Computed values

| Crystal | Space group | Case | Method | Remark | γ_surf [J/m^2] |
|---|---|---|---|---|---|
| Zr4ZnGa | P4/mcc | (101) surface, 4.1 Å film | DFT (r2SCAN) | - | 1.72 |
| ScIn2AlN4 | R3m | (11-20) surface, 7.9 Å film | WC | doubtful: it includes the strain energy of another functional's geometry | 2.12 |
| AgCuIn2Ni2 | P3m1, #156 | (11-20) surface plane, 6.5 Å thick film | DFT (PBEsol) | - | 1.09 |
| MgCdSeTe | R3m | (11-20) surface, 8.8 Å film | DFT (r2SCAN) | - | 0.33 |
| Mg4NbPd5 | P4/mmm | (101) surface, 8.7 Å film | DFT (r2SCAN) | - | 1.62 |
| Rh4Zn3Sb | I4/mmm | (100) surface, 10.8 Å film | r2SCAN+D3(BJ) | - | 2.00 |
| ClLi | P6_3/mmc, #194 | (10-10) surface plane, 12.3 Å thick film | DFT (PBEsol) | - | 0.30 |
| CoI2O6 | P2_1, #4 | (001) surface plane, 9.3 Å thick film | DFT (r2SCAN) | - | 0.55 |
| Cu2NiZn3 | P4/mmm, #123 | (110) surface plane, 7.5 Å thick film | MS1 | doubtful: it includes the strain energy of another functional's geometry | 1.54 |
| Au3Cu3Ga | P6_3/m, #176 | (0001) surface plane, 11.2 Å thick film | BLYP | doubtful: it includes the strain energy of another functional's geometry | 0.49 |
| RhRu4Ti5 | P4/mmm, #123 | (110) surface plane, 6.5 Å thick film | DFT (r2SCAN) | - | 2.60 |
| Sb2SiV4 | I4/mcm, #140 | (101) surface plane, 10.5 Å thick film | GAM | doubtful: it includes the strain energy of another functional's geometry | 2.02 |